DFT results

Task: estimate the PBEsol + SOC result for Ba4PtGa3 (Pmm2).
Answer: electron–phonon mass-enhancement parameter λ 0.81, relative contribution of the three lowest phonon branches to λ 25 %, Tc 2.8 K, anisotropic Tc 2.8 K, Tc (McMillan) 2.9 K and Allen–Dynes Tc 3.1 K

Task: estimate the DFT (r2SCAN) result for SrSbO2F (P21/m) (at 300 K).
Answer: a-axis lattice thermal conductivity 1.5 W/(m K), κL,b 4.0 W/(m K) and κL along c 2.1 W/(m K)

Task: estimate the HSE06 + SOC result for holes in the valence band of monoclinic La2SiO5 (remark: The holes are so heavy that they may hop rather than move in bands, which the calculation assumes).
Answer: peak thermoelectric power factor per relaxation time at 300 K 14 ×10¹⁰ W/(m K² s), peak thermoelectric power factor per relaxation time at 600 K 16 ×10¹⁰ W/(m K² s) and peak thermoelectric power factor per relaxation time at 900 K 15 ×10¹⁰ W/(m K² s)

Q: What does r²SCAN + SOC give for electrons in Ca6ZrO8 (Fm-3m)?
A: The Seebeck coefficient (1e+18 cm⁻³ doping, 600 K) is -654 μV K⁻¹, the Seebeck coefficient (1e+19 cm⁻³ doping, 600 K) is -456 μV K⁻¹, the Seebeck coefficient (1e+20 cm⁻³ doping, 600 K) is -262 μV K⁻¹ and the Seebeck coefficient (1e+21 cm⁻³ doping, 600 K) is -98 μV K⁻¹.

Q: What does DFT (r2SCAN) give for ZnAsF5 (C2/c)?
A: The average self-force constant of Zn is 179 N/m, the average self-force constant of As is 355 N/m and the average self-force constant of F is 120 N/m.

Task: estimate the r²SCAN + SOC result for holes in the valence band of Cd2Ru(CN)6 (P-31m).
Answer: peak thermoelectric power factor per relaxation time at 300 K 8.9 ×10¹⁰ W/(m K² s), peak thermoelectric power factor per relaxation time at 600 K 17 ×10¹⁰ W/(m K² s) and peak thermoelectric power factor per relaxation time at 900 K 19 ×10¹⁰ W/(m K² s)

Task: estimate the HSE06 + SOC result for holes in CaAs2O6 (P-31m) (remark: The holes are so heavy that they may hop rather than move in bands, which the calculation assumes).
Answer: Seebeck coefficient (1e+18 cm⁻³ doping, 300 K) 817 μV K⁻¹, Seebeck coefficient (1e+19 cm⁻³ doping, 300 K) 618 μV K⁻¹, Seebeck coefficient (1e+20 cm⁻³ doping, 300 K) 420 μV K⁻¹ and Seebeck coefficient (1e+21 cm⁻³ doping, 300 K) 225 μV K⁻¹

Task: estimate the r²SCAN and HSE06 result for BaAgPdF6 (P1) (remark: signs depend on the cell's orientation).
Answer: e11 component of the piezoelectric stress tensor -0.06 C/m², e12 component of the piezoelectric stress tensor -0.31 C/m², e13 component of the piezoelectric stress tensor -0.23 C/m², e14 component of the piezoelectric stress tensor 0.01 C/m², e15 component of the piezoelectric stress tensor 0.04 C/m² and e16 component of the piezoelectric stress tensor 0.10 C/m²

Q: What does r²SCAN+rVV10 give for CuInSnSe4 (I-4)?
A: The constant-volume specific heat capacity at 298 K is 0.272 J/g·K.

Task: estimate the DFT (r2SCAN) result for Na2CaP4O12 (P4/nbm).
Answer: static k value 6.9

Q: What does DFT (r2SCAN) give for β-Rb2C2O4?
A: The average self-force constant of Rb is 40 N/m, the average self-force constant of C is 833 N/m and the average self-force constant of O is 396 N/m.

Q: What does hybrid DFT (HSE06) give for the carbon 1s core state in 2H-SiC (P63mc)?
A: The core-level binding energy referenced to the VBM is 280.93 eV.